crystal  space group  case  theory  remark  net moment [μB per atom]
Ni<sub>4</sub>Ru<sub>3</sub>Co<sub>3</sub>Y<sub>2</sub>  P6/mmm  superlattice with 1/1 periodicity  MS-B86bl  -  0.5
AuAgTi<sub>2</sub>  Pmm2  superlattice with 3/3 periodicity  r²SCAN  -  0.6
GdCsSeS  P2/m  superlattice with 1/1 periodicity  TASK  -  1.8
MoCs<sub>2</sub>I<sub>6</sub>  P-3m1  -  AM05  -  0.2
Ni<sub>3</sub>Pt<sub>2</sub>Pd<sub>2</sub>Mn  I4mm  superlattice with 1/1 periodicity  GGA-PBEsol  -  0.8
Co<sub>3</sub>Ir  Imm2  -  r²SCAN  -  1.5
MnMgSe<sub>2</sub>  P4/nmm  superlattice with 2/2 periodicity  HSE06  not the ground state  1.2
Sc6Ru4FeCo  Pmma  2 + 2 superlattice  r²SCAN  -  0.2
TiRbKCl<sub>5</sub>  Pmm2  superlattice with 2/2 periodicity  GGA-PBEsol  -  0.1
NiCoMn<sub>2</sub>Si<sub>2</sub>  Pmc2<sub>1</sub>  superlattice with 1/1 periodicity  LDA  -  1.0
Ir<sub>5</sub>Co<sub>5</sub>W<sub>2</sub>  Pmmm  superlattice with 1/1 periodicity  GGA-PBEsol  -  0.1
TiNi4  R-3m  -  mBEEF  -  0.4
HfZrFe7  Cm  1 + 1 superlattice  mBEEF  -  1.7
Mn<sub>2</sub>Mo<sub>2</sub>VTaGe<sub>2</sub>  P-4m2  superlattice with 1/1 periodicity  GGA-PBEsol  -  0.5
TiHfBr<sub>3</sub>Cl<sub>3</sub>  P31m  superlattice with 1/1 periodicity  LDA  doubtful: the k-mesh, or the interpolation on it, may be too coarse  0.1
Mo<sub>2</sub>VTiSe<sub>4</sub>Te<sub>4</sub>  P3m1  superlattice with 1/1 periodicity  LDA  -  0.1
Pd<sub>5</sub>Ni<sub>5</sub>Fe<sub>2</sub>  Pmma  superlattice with 2/2 periodicity  r²SCAN  -  1.0
Ga<sub>2</sub>ZnCu<sub>4</sub>Mn  P4/mmm  -  EV93  -  0.4
GaAlCo<sub>6</sub>  P4/nmm  superlattice with 2/2 periodicity  r²SCAN  -  1.2
PbTi<sub>3</sub>  Pm-3n  -  r²SCAN  -  0.9
Pt<sub>2</sub>Ni<sub>2</sub>Ti  P2/m  superlattice with 1/1 periodicity  mBEEF  -  0.4
FeCu<sub>3</sub>Se<sub>2</sub>S<sub>2</sub>  Cmm2  superlattice with 1/1 periodicity  r²SCAN  -  0.4
PtFe<sub>2</sub>Nb  P4/mmm  -  LDA  -  0.7
MnFeCo2Si2  Pmc21  1 + 1 superlattice  r²SCAN  -  1.1
Co<sub>8</sub>Fe<sub>2</sub>WNb  P-4m2  superlattice with 2/2 periodicity  HSE06  -  1.6
Ni<sub>3</sub>Co<sub>3</sub>Ir<sub>2</sub>  Pmn2<sub>1</sub>  superlattice with 2/2 periodicity  r²SCAN  -  1.1
GaAlNp  P6/mmm  superlattice with 2/2 periodicity  LDA  -  1.1
PtNiCo<sub>2</sub>La<sub>2</sub>  Pmna  superlattice with 2/2 periodicity  GGA-PBEsol  -  0.1
AuPdVTa<sub>5</sub>  Pmm2  superlattice with 1/1 periodicity  r²SCAN  -  0.2
NiMnPdCo  R-3m  superlattice with 2/2 periodicity  r²SCAN  -  1.7
CuEuSeF  P4/nmm  -  HSE06  -  1.8
Ga<sub>2</sub>Co<sub>2</sub>Mn<sub>2</sub>TiZr  P-4m2  superlattice with 1/1 periodicity  optB88-vdW  -  0.2